- BaTc/HfO₂: r2SCAN with HSE06 band edges (remark: a learned potential made the glass; doubtful) Φ_Bp 4.606 eV
- crystalline Mo₃Nb/ZrO₂, with 2 interfacial O atoms per nm²: r2SCAN with HSE06 band edges (remark: a learned potential made the glass; doubtful) Φ_Bp 3.939 eV
- crystalline Nb3Hf on amorphous ZrO2 with 7 O/nm² between them: r2SCAN with HSE06 band edges (remark: a learned potential made the glass; doubtful) Φ_Bp 4.234 eV
- largely disordered Al₃Ti/HfO₂, with 4.5 interfacial O atoms per nm²: r2SCAN with HSE06 band edges (remark: a learned potential made the glass; doubtful) Φ_Bp 4.395 eV
- crystalline HfTaC₂/ZrO₂, with 4.5 interfacial O atoms per nm²: r2SCAN with HSE06 band edges (remark: a learned potential made the glass; doubtful) Φ_Bp 4.334 eV
- Al₀.₉Y₀.₁O₁.₅/GaN: r2SCAN with hybrid band edges (remark: a learned potential made the glass) ΔE_v (barrier for holes) 1.445 eV
- Er₂Si₂O₇/4H-SiC: r2SCAN with hybrid band edges (remark: a learned potential made the glass; 4f levels left out) ΔE_v (barrier for holes) 2.404 eV
- Al₂O₃/InAlAs₂ (001): r2SCAN with dielectric-dependent hybrid r2SCAN band edges (remark: a learned potential made the glass; this method failed its lab check) ΔE_v (barrier for holes) 4.35 eV, CBM of Al₂O₃ above the VBM of InAlAs₂ 3.01 eV
- V₂AlC (0001)/BiAlO₃ (112̄0) interface: r2SCAN+rVV10 with HSE06 band edges (remark: this method failed a lab check: a barrier's change between two metals on one substrate) Φ_Bp 2.69 eV
- Ru₃Ti/SiO₂: r2SCAN with HSE06 band edges (remark: a learned potential made the glass; doubtful) Φ_Bp 5.007 eV
- crystalline Ir on amorphous ZrO2 with 4.5 O/nm² between them: r2SCAN with HSE06 band edges (remark: a learned potential made the glass; doubtful) Φ_Bp 2.56 eV
- Ti₀.₇Ta₀.₃O₁.₅₆N₀.₃₉/4H-SiC: r2SCAN with hybrid band edges (remark: a learned potential made the glass) ΔE_v (barrier for holes) 1.122 eV
- La₀.₉Zr₀.₁O₁.₅₅/GaN: r2SCAN with hybrid band edges (remark: a learned potential made the glass) ΔE_v (barrier for holes) 0.132 eV
- Ta₃Ti/SiO₂: r2SCAN with HSE06 band edges (remark: a learned potential made the glass; doubtful) Φ_Bp 5.293 eV
- crystalline Ir₃Zr/ZrO₂, with 2 interfacial O atoms per nm²: r2SCAN with HSE06 band edges (remark: a learned potential made the glass; doubtful) Φ_Bp 3.37 eV
- Co₃Mg/HfO₂: r2SCAN with HSE06 band edges (remark: a learned potential made the glass; doubtful) Φ_Bp 4.313 eV